First-principles data

## Ti2Pd on BP(110)
r2SCAN with HSE06 band edges results
remark: this method failed its lab check
Schottky barrier Φn: 1.39 eV
Schottky barrier Φp: 0.56 eV